Computed values

## Hf0.5Zr0.5O2 in the tetragonal P42/nmc structure with Mn replacing 6.25% of the cations, charge-balanced by vacancies on 3.12% of the O sites, fully relaxed, single Hf15Zr15Mn2O62 SQS
hybrid DFT (HSE06) results
remark: not checked against measurements
average ion-clamped dielectric constant ε_∞: 4.52

## AlH(acac) adsorbed on Al-terminated θ-CuAl2(001), acac: acetylacetonate
RPBE//rev-vdW-DF2 results
remark: the same calculation in rev-vdW-DF2 missed its lab check; the surface itself rearranges
formation energy referenced to solid Al and gas-phase CH4, H2O and H2: 4.52 eV

## NH2/NH-terminated β-Si3N4(0001) (6.0 NH2/nm², 6.0 NH/nm²), etch step (*N)ZrF3 + HF(g) → *NH + ZrF4(g) (HF breaking the last Zr-N back bond; once the site has reacted with 2 HF; Zr in place of the reacting Si atom; the site also has a dative bond to *NH2), 1.50 nm² surface cell
transition-state theory on rev-vdW-DF2//r²SCAN+rVV10 results
remark: r2SCAN+rVV10 missed its lab check on barriers; a lower adsorbed state, with the proton already passed, may exist; the products lie above the transition state
log10 of the rate constant in s⁻¹ for passage from the adsorbed state through the TS at 25 °C: -3.9
log10 of the rate constant in s⁻¹ for passage from the adsorbed state through the TS at 250 °C: 3.1
log10 of the rate constant in s⁻¹ for passage from the adsorbed state through the TS at 600 °C: 6.9

## N–Zn pair (neutral atoms, isolated), most stable electronic state found within the spin-unrestricted approach
scalar-relativistic r²SCAN results
net number of unpaired electrons at 0.125 Å: 1
net number of unpaired electrons at 0.15 Å: 1
net number of unpaired electrons at 0.2 Å: 1
net number of unpaired electrons at 0.25 Å: 1
net number of unpaired electrons at 0.3 Å: 1
net number of unpaired electrons at 0.35 Å: 1

## the reaction hfac* + HI* → Hhfac* + I* on Ir(111), Hhfac: hexafluoroacetylacetone (enol), hfac: hexafluoroacetylacetonate
rev-vdW-DF2 results
remark: not checked against measurements
ΔE of reaction with adsorbates at infinite separation: -1.82 eV

## Si-Ge bond breaking by F⁻(aq) in SiGe modeled as a Si(OH)3-GeH3 cluster, 3 added explicit waters, c(etchant) = 1 mol/L, along the associative path
PBE0-D3(BJ)/SMD//B3LYP-D4 results
remark: this method missed its lab check
ΔG of the reactant complex vs. separated reactants (25 °C): 9.3 kJ/mol
G_rel of the 1st TS (forming Si–F bond, 25 °C, zero at separated reactants): 41.1 kJ/mol
relative free energy ΔG of the adduct IM1 at 25 °C (separated reactants taken as zero): 32.3 kJ/mol
relative free energy of TS2 at 25 °C (Si-Ge cleavage, separated reactants taken as zero): 34.5 kJ/mol
free energy of intermediate 2, with the bond cleaved and a new group on the centre, relative to the isolated reactants at 25 °C: 1.7 kJ/mol
G(TS3, H transfer) − G(isolated reactants) at 25 °C: 13.8 kJ/mol

## an isolated pair of neutral H and Cd atoms, lowest electronic state found, positive if the Cd end is positive
scalar-relativistic r²SCAN results
μ(R = 1.2 Å): -0.45 D
μ(R = 1.3 Å): -0.28 D
μ(R = 1.4 Å): -0.09 D
μ(R = 1.5 Å): 0.12 D

## hafnium zirconate (space group Pc), Hf-site vacancy (V_Hf), polar orthorhombic phase, Hf and Zr in alternate (001) planes, charge -1, spin 1/2, about C1 symmetry, nucleus: O with 1 O at 1.32 Å and 1 Zr at 2.42 Å, part of the defect and with the most spin
hybrid DFT (HSE06) results
remark: the state is in doubt
¹⁷O principal hyperfine coupling constant (smallest in magnitude): 49.5 MHz
¹⁷O A-tensor eigenvalue of intermediate magnitude: 52.3 MHz
largest-magnitude principal value of the ¹⁷O hyperfine tensor: -264 MHz
core-polarisation term of the isotropic ¹⁷O HFCC: 87.7 MHz

## RuCpEt(CO)2 adsorbed on amorphous SiO2 with 4.1 OH per nm², molecularly adsorbed at 0.69 per nm²
ωB97M-V//r²SCAN+rVV10 results
remark: the same calculation in r2SCAN+rVV10 missed its lab check; one small patch, and a learned potential made the glass; the surface is metastable, as it has a lower form
E_ads (negative for stable adsorption): -0.97 eV

## amorphous Al2O3 with 7.2 OH per nm², reaction [C6H4N3]* + MoO2Cl2 → Cl* + [C6H4N3]MoO2Cl at a full inhibitor layer of benzotriazole (bound by benzotriazole + OH* → C6H4N3* + H2O; 3.6 per nm²), less one molecule per cell,, 1.11 nm² cell, gas at 10 Pa
transition-state theory on HSE06-D3(BJ)//r²SCAN+rVV10 results
remark: not checked against measurements; from a constrained structure, not a true saddle; one patch of a glass that a learned potential made; the slab has a lower form; with estimated vibrations
log k (base 10, k in s⁻¹) for the surface reaction from the adsorbed state at 400 °C: -1.5

## clean Cu(111), reaction [CH3O3S]* + Ru(tmm)(CO)3 → [CH3O3S]Ru(tmm)(CO)2* + CO (Ru(tmm)(CO)3 = tricarbonyl(trimethylenemethane)ruthenium) at a full inhibitor layer of methanesulfonic acid (bound by MeSO3H → CH3SO3* + ½ H2; 5.4 per nm²), less one molecule per cell,, 1.48 nm² surface unit cell, gas-phase pressure of 10 Pa
transition-state theory on optB88-vdW//r²SCAN+rVV10 results
remark: not checked against measurements; the reference layer relaxed to a lower form; with estimated vibrations
log10 of net reaction events per site per second at 150 °C, disregarding competing reactions: -12.5
log10 of net reaction events per site per second at 250 °C, disregarding competing reactions: -10.3
log10 of net reaction events per site per second at 350 °C, disregarding competing reactions: -8.7

## In2O3 in the amorphous phase, metal with a share of the trapped electrons at an O vacancy (charge 0)
r²SCAN ΔSCF results
remark: not checked against measurements; a learned potential made the glass; most sites may ionize in a larger cell; some sites aren't minima in HSE06; some sites include a lasting rearrangement of the glass
In 3d XPS binding-energy shift from the element's average in the defect-free film (mean over 21 In-occupied sites): -0.27 eV
ΔE_B(In 3d) relative to the In average in the defect-free film (minimum of 21 In sites): -0.84 eV
In 3d core-level shift (CLS) from the mean In 3d BE of the defect-free film, maximum across the 21 sites that are In: 0.21 eV
site-to-site variation (1σ) in the In 3d core-level shift across the 21 sites where the atom in question is In: 0.22 eV
mean In 3d core-level binding-energy shift over the 4 sites bonded to 3 O (relative to the In mean in the defect-free film): -0.46 eV
mean In 3d core-level binding-energy shift over the 11 sites bonded to 4 O (relative to the In mean in the defect-free film): -0.24 eV

## Pca2₁ Hf0.5Zr0.5O2 with 3.12% La on cation sites and 1.56% F on anion sites, no applied stress, random alloy modelled by one Zr16Hf15LaO63F SQS, single-domain, axis convention: 1 the longest axis, 3 parallel to P on the fluorite-referenced branch
r²SCAN+rVV10 results
piezoelectric tensor component e33 at fixed internal coordinates: 0.62 C/m²
internal-strain part of the piezoelectric stress constant e33: -2.22 C/m²
elastic stiffness coefficient C33, clamped-ion contribution: 429 GPa

## initially clean amorphous HfO2 with 10.0 O atoms per nm² each replaced by 2 F, reaction O(surface) + F2(g) → 2 F(surface) + 1/2 O2(g), 1.20 nm² surface cell
RPBE//r²SCAN+rVV10 results
remark: not checked against measurements; a rebuilt layer, which a real surface needn't reach; one patch of a glass that a learned potential made; the slab may be too thin
cumulative average reaction energy up to this coverage, starting from zero: -4.32 eV

## dissociative electron attachment to gas-phase CH2I2 yielding H⁻ and CHI2
PBE0-D3(BJ)//ωB97X-D3(BJ) results
remark: not checked against measurements
minimum energy thermochemically required for the reaction at 0 K: 3.34 eV

## gaseous PdBr2, name: palladium dibromide
ωB97M-V//ωB97X-D3(BJ) results
weight of Br-centered 4p orbitals in the relaxed anion's excess-electron orbital: 54 %
weight of Pd-centered 4d orbitals in the relaxed anion's excess-electron orbital: 46 %
r_rms (added-electron orbital, anion at its optimized geometry): 2.2 angstrom